First-principles data

scalar-relativistic MP2 run on single gas-phase pair of neutral Na and Co atoms, lowest electronic state found, relative to the separate atoms (remark: not checked against measurements) finished: interaction potential at an internuclear distance of 0.5 Å = 580.2 eV, interaction potential at an internuclear distance of 0.6 Å = 327.4 eV, interaction potential at an internuclear distance of 0.7 Å = 198.6 eV, interaction potential at an internuclear distance of 0.8 Å = 124.9 eV, interaction potential at an internuclear distance of 0.9 Å = 77.93 eV, interaction potential at an internuclear distance of 1 Å = 48.00 eV
scalar-relativistic PBE0 run on single gas-phase pair of neutral Kr and Sn atoms, lowest electronic state found, relative to the separate atoms (remark: not checked against measurements) finished: interaction potential at an internuclear distance of 0.7 Å = 908.1 eV, interaction potential at an internuclear distance of 0.8 Å = 554.7 eV, interaction potential at an internuclear distance of 0.9 Å = 342.5 eV, interaction potential at an internuclear distance of 1 Å = 218.6 eV, interaction potential at an internuclear distance of 1.1 Å = 144.4 eV, interaction potential at an internuclear distance of 1.2 Å = 98.02 eV
scalar-relativistic r2SCAN run on an isolated pair of neutral Se and Pd atoms, lowest electronic state found, relative to the separate atoms (remark: not checked against measurements) finished: interaction potential at an internuclear distance of 0.3 Å = 9602.2 eV, interaction potential at an internuclear distance of 0.4 Å = 4528.4 eV, interaction potential at an internuclear distance of 0.45 Å = 3237.2 eV, interaction potential at an internuclear distance of 0.5 Å = 2300.3 eV, interaction potential at an internuclear distance of 0.6 Å = 1247.0 eV, interaction potential at an internuclear distance of 0.7 Å = 735.7 eV
scalar-relativistic r2SCAN run on single gas-phase pair of neutral I and Re atoms, lowest electronic state found, relative to the separate atoms (remark: not checked against measurements) finished: interaction potential at an internuclear distance of 0.9 Å = 494.8 eV, interaction potential at an internuclear distance of 1 Å = 316.2 eV, interaction potential at an internuclear distance of 1.1 Å = 205.2 eV
scalar-relativistic MP2 run on single gas-phase pair of neutral Ca and Cr atoms, lowest electronic state found, relative to the separate atoms (remark: not checked against measurements) finished: interaction potential at an internuclear distance of 1.2 Å = 28.08 eV, interaction potential at an internuclear distance of 1.5 Å = 8.062 eV, interaction potential at an internuclear distance of 1.6 Å = 6.385 eV, interaction potential at an internuclear distance of 2 Å = 2.593 eV, interaction potential at an internuclear distance of 2.2 Å = 1.374 eV, interaction potential at an internuclear distance of 2.4 Å = 0.590 eV
scalar-relativistic LDA run on an isolated pair of neutral Ti and Tl atoms, lowest electronic state found, relative to the separate atoms (remark: not checked against measurements; lacks spin-orbit coupling, which matters here) finished: interaction potential at an internuclear distance of 1.6 Å = 14.87 eV, interaction potential at an internuclear distance of 1.8 Å = 5.715 eV, interaction potential at an internuclear distance of 2 Å = 1.327 eV, interaction potential at an internuclear distance of 2.2 Å = -0.847 eV, interaction potential at an internuclear distance of 2.4 Å = -1.756 eV
scalar-relativistic ωB97M-V run on an isolated pair of neutral S and In atoms, lowest electronic state found, relative to the separate atoms (remark: not checked against measurements; the basis may hold a barely bound electron too tightly) finished: interaction potential at an internuclear distance of 0.45 Å = 1938.9 eV
scalar-relativistic r2SCAN run on an isolated pair of neutral Pd and Lu atoms, lowest electronic state found, relative to the separate atoms (remark: not checked against measurements) finished: interaction potential at an internuclear distance of 1.4 Å = 29.13 eV, interaction potential at an internuclear distance of 1.5 Å = 16.41 eV, interaction potential at an internuclear distance of 1.6 Å = 8.379 eV, interaction potential at an internuclear distance of 1.8 Å = 0.235 eV, interaction potential at an internuclear distance of 2 Å = -2.768 eV, interaction potential at an internuclear distance of 2.2 Å = -3.660 eV
scalar-relativistic CCSD(T) run on single gas-phase pair of neutral P and Ba atoms, lowest electronic state found, relative to the separate atoms (remark: not checked against measurements) finished: interaction potential at an internuclear distance of 0.3 Å = 5803.9 eV, interaction potential at an internuclear distance of 0.35 Å = 3931.5 eV, interaction potential at an internuclear distance of 0.6 Å = 891.5 eV, interaction potential at an internuclear distance of 0.7 Å = 540.2 eV, interaction potential at an internuclear distance of 0.8 Å = 346.1 eV, interaction potential at an internuclear distance of 0.9 Å = 235.5 eV
scalar-relativistic r2SCAN run on single gas-phase pair of neutral Y and Sn atoms, lowest electronic state found, relative to the separate atoms (remark: not checked against measurements) finished: interaction potential at an internuclear distance of 0.3 Å = 11408.3 eV, interaction potential at an internuclear distance of 0.35 Å = 7835.5 eV, interaction potential at an internuclear distance of 0.4 Å = 5417.9 eV, interaction potential at an internuclear distance of 0.45 Å = 3844.9 eV, interaction potential at an internuclear distance of 0.5 Å = 2826.4 eV, interaction potential at an internuclear distance of 0.6 Å = 1635.1 eV
scalar-relativistic LDA run on an isolated pair of neutral C and Pt atoms, lowest electronic state found, relative to the separate atoms (remark: not checked against measurements; lacks spin-orbit coupling, which matters here) finished: interaction potential at an internuclear distance of 1.4 Å = -5.623 eV, interaction potential at an internuclear distance of 1.5 Å = -7.536 eV
scalar-relativistic r2SCAN run on single gas-phase pair of neutral B and Cl atoms, lowest electronic state found, relative to the separate atoms (remark: not checked against measurements) finished: interaction potential at an internuclear distance of 0.3 Å = 922.3 eV, interaction potential at an internuclear distance of 0.35 Å = 641.5 eV, interaction potential at an internuclear distance of 0.4 Å = 457.9 eV, interaction potential at an internuclear distance of 0.45 Å = 335.8 eV, interaction potential at an internuclear distance of 0.5 Å = 253.2 eV, interaction potential at an internuclear distance of 0.6 Å = 155.4 eV
scalar-relativistic ωB97M-V run on an isolated pair of neutral Ar and La atoms, lowest electronic state found, relative to the separate atoms (remark: not checked against measurements) finished: interaction potential at an internuclear distance of 0.6 Å = 989.1 eV, interaction potential at an internuclear distance of 0.7 Å = 598.4 eV, interaction potential at an internuclear distance of 0.8 Å = 386.8 eV, interaction potential at an internuclear distance of 0.9 Å = 261.1 eV, interaction potential at an internuclear distance of 1 Å = 180.2 eV, interaction potential at an internuclear distance of 1.1 Å = 124.1 eV
scalar-relativistic MP2 run on single gas-phase pair of neutral Al and I atoms, lowest electronic state found, relative to the separate atoms (remark: not checked against measurements) finished: interaction potential at an internuclear distance of 2.2 Å = -3.401 eV
scalar-relativistic MP2 run on single gas-phase pair of neutral V and Ga atoms, lowest electronic state found, relative to the separate atoms (remark: not checked against measurements) finished: interaction potential at an internuclear distance of 1.2 Å = 38.03 eV, interaction potential at an internuclear distance of 1.3 Å = 24.55 eV, interaction potential at an internuclear distance of 1.4 Å = 16.01 eV, interaction potential at an internuclear distance of 1.8 Å = 2.266 eV, interaction potential at an internuclear distance of 2 Å = 0.263 eV, interaction potential at an internuclear distance of 2.2 Å = -0.522 eV
scalar-relativistic LDA run on single gas-phase pair of neutral Cr and Ta atoms, lowest electronic state found, relative to the separate atoms (remark: not checked against measurements) finished: interaction potential at an internuclear distance of 0.7 Å = 643.1 eV, interaction potential at an internuclear distance of 0.8 Å = 357.1 eV, interaction potential at an internuclear distance of 0.9 Å = 201.6 eV